Simulation summary

compound; case; theory; remark; energetically favored charge state with the Fermi level at the top of the valence band of amorphous InGaZnO4 [e]; equilibrium charge state at EF = EC in a-InGaZnO4 [e]
near-interface N_O with added F in a-SiO2/a-InGaZnO4 (model 2); within non-crystalline InGaZnO4, 1.5 Å from interface no. 1; TASK; "one site in one model; shallow levels aren't counted; includes a wider rearrangement of the stack; a more oxidized form may be more stable; its depth differs with its charge"; 4; -2